DFT results

amorphous SiO$_{2}$ surface bearing 4.1 OH groups per nm², reaction O-H* + HfCp(OMe)3 → O-Hf(C5H5)(OMe)2* + MeOH (HfCp(OMe)3 = (cyclopentadienyl)trimethoxohafnium), supercell area of 1.45 nm² by ωB97M-V//r²SCAN+rVV10 (remark: not checked against measurements; one patch of a glass that a learned potential made; the slab has a lower form) => final-state energy with products adsorbed, relative to reactants at infinite separation -1.81 eV, reaction energy to the fully separated products, referenced to the separated reactants -1.18 eV, desorption energy of the gaseous by-product 0.64 eV
bixbyite In$_{2}$O$_{3}$, Mo-for-In substitution (Mo$_\text{In}$), charge state +3, at the In site coordinated by 6 O at 2.13–2.23 Å by r2SCAN meta-GGA (remark: such values missed their lab check, which had only other elements) => initial-state E$_{B}$(defective) − E$_{B}$(pristine) for In 3d, averaged over 2 atoms 3.4 Å from the defect center 1.11 eV, initial-state In 3d core-level binding energy shift relative to the pristine crystal, averaged over 2 atoms at 3.5 Å from the defect center (lower value of 2 inequivalent site types at that distance) 1.11 eV, indium 3d initial-state chemical shift in binding energy, referenced to the perfect lattice and averaged over the 2 atoms in the higher-valued of 2 distinct sets lying 3.5 Å from the centre of the defect 1.23 eV, defect-induced change in the 3d binding energy of one indium atom 3.8 Å from the center of the defect (initial-state model, relative to the perfect crystal) 1.05 eV
neutral Si–N hydrolysis of Si(NH$_{2}$)(OH)$_{2}$-NH$_{2}$ (Si3N4 cluster model) in water, associative reaction in pure water with 3 more waters included explicitly by PBE0-D3(BJ)/SMD//B3LYP-D4 (remark: this method missed its lab check; ωB97M-V's Si-N barriers are far below those from measured etch rates) => Gibbs free energy barrier at 25 °C (largest rise from the reactants or any preceding minimum) 52.2 kJ/mol, decadic logarithm of the Eyring–Polanyi rate per bond in s⁻¹ at 25 °C in neat water 3.6
intermediate of the gas-phase reaction MoOF4 + Si(NH2)3 → MoF4 + Si(O)(NH2)3, doublet, with both the old and the new bonds; second reactant: a molecular model of a K centre, which is a threefold Si with an unpaired electron; surface modeled: silicon nitride by ωB97X-D3(BJ) => scissile Mo–O bond distance 1.76 Å, MBO of the Mo–O bond that breaks in the reaction 1.20, Si–O distance (bond formed in the reaction) 1.74 Å, Mayer bond order of the Si–O bond formed in the reaction 0.78
near-interface regular oxygen atom, a-HfO$_{2}$ on a-In$_{3}$GaZn$_{2}$O$_{8}$, 1.7 Å into the amorphous In3GaZn2O8 from interface 1, total charge +1, reaction: O-H → H on another O, sought towards the channel's middle by r²SCAN + harmonic transition-state theory (remark: one path at one site in one model; the products have a lower arrangement; only H's modes are counted; no tunnelling; not checked against measurements) => reverse H/D kinetic isotope effect at 125 °C 3.8, reverse H/D kinetic isotope effect at 400 °C 2.4
gas-phase dissociation Si(O)MeCl⁻ → SiMeCl⁻ + O by ωB97M-V//ωB97X-D3(BJ) (remark: not checked against measurements) => reaction energy for dissociation at 0 K 6.29 eV
TiN(111)/o-Hf$_{0.5}$Zr$_{0.5}$O$_{2}$/TiN(111) heterostructure with extra O at an areal density of 5.6 nm⁻², O atom (bonded to 2 Zr at 2.03 to 2.09 Å and 1 Hf at 2.05 Å; 3.8 Å into the orthorhombic Hf0.5Zr0.5O2 from the electrode's outer plane that the polarization points away from) in a stack by LAK ΔSCF on r²SCAN geometries (remark: atoms' shifts narrowly missed their lab check; one small model of the interface; the oxide has a head-to-head domain wall; the oxide's binding energies are probably too high) => O 1s binding energy relative to the Fermi level, calibrated to one measured line 531.25 eV
gas-phase ligand exchange Ir(acac)(CO)2 + SiH3N(CH3)2 → Ir(N(CH3)2)(CO)2 + SiH3OC(CH3)(CHC(CH3)(O)), acac: acetylacetonate by transition-state theory with Eckart tunneling on r²SCAN-D4//ωB97X-D3(BJ) (remark: not checked against measurements; a far lower saddle may exist) => log10 of the high-pressure-limit rate constant (cm³ molecule⁻¹ s⁻¹) at 100 °C -26.8, log10 of the high-pressure-limit rate constant (cm³ molecule⁻¹ s⁻¹) at 200 °C -24.4, log10 of the high-pressure-limit rate constant (cm³ molecule⁻¹ s⁻¹) at 300 °C -22.9, log10 of the high-pressure-limit rate constant (cm³ molecule⁻¹ s⁻¹) at 400 °C -21.9